First-principles data

Q: What does r2SCAN give for SmCo2In (Pmma)?
A: The plasma frequency is 2.45 eV, the rms Fermi velocity is 2.67 ×10⁵ m/s, the resistivity times mean free path is 24.0 ×10⁻¹⁶ Ω m², the lowest plasma frequency is 1.89 eV, the highest plasma frequency is 2.93 eV and the resistivity times mean free path along best axis is 18.3 ×10⁻¹⁶ Ω m².